[MACE-MPA-0 (machine-learned potential)] Zr2HfO6 (Immm): volume = 11.3 Å3/atom
[GFN1-xTB (tight binding)] Sn2SiGe3 (P3m1), +1.5% biaxial strain in the (0001) plane: volume = 27.0 Å3/atom